Simulation summary

InGaZnO4 in a low-density amorphous state at 5.24 g/cm³, In atom (bonded to 4 O; to 5 O without the defect; 2.10 Å from the defect) at an O vacancy holding one H (charge +1; as H on metal; the missing O was bonded to 1 In, 1 Ga and 1 Zn; nearest metals In at 2.1 Å, Zn at 2.4 Å, Ga at 3.3 Å, In at 3.5 Å and Zn at 3.7 Å)
functional: r2SCAN meta-GGA
remark: not checked against measurements; a learned potential made the glass; includes a lasting rearrangement of the glass; without the cell's charged background, about 0.2 eV higher per unit of positive charge; with the core hole its sign may differ
initial-state In 1s core-level binding energy shift relative to the In average in the defect-free film: 0.49 eV
initial-state In 1s core-level binding energy shift relative to the same atom in the defect-free structure: 0.44 eV

amorphous InGaZnO_x (In/Ga/Zn molar ratio 3/1/2), In atom (bonded to 6 O; 3.96 Å from the defect) at an O vacancy (charge 0; the missing O was bonded to 2 In and 1 Ga; nearest metals In at 1.7 Å, In at 1.9 Å, Ga at 2.3 Å, In at 3.3 Å and In at 3.7 Å)
functional: r2SCAN meta-GGA
remark: not checked against measurements; a learned potential made the glass; it may ionize in a larger cell; with the core hole its sign may differ
initial-state In 1s core-level binding energy shift relative to the In average in the defect-free film: -0.19 eV
initial-state In 1s core-level binding energy shift relative to the same atom in the defect-free structure: -0.09 eV